## Co2Cu (No. 10), (001) surface, film 6.1 angstroms in thickness
GGA-PBE results
remark: doubtful: it includes the strain energy of another functional's geometry
surface energy σ: 1.92 J/m²

## Ge7Si3 (Cm)
GGA-PBE results
lattice parameter a: 6.946 Å
lattice parameter b: 4.010 Å
lattice constant c: 16.53 Å

## Ti2Nb2CN3 (I4/mmm), O substituting for N (next to 2 Nb and 4 Ti), 1 in 12
LDA results
N(E) within ~0.4 eV of E_F: 0.427 states/eV per atom

## PbZnS2 (No. 160), (11-20) surface, film 3.9 angstroms in thickness
GGA-PBEsol results
surface energy σ: 0.30 J/m²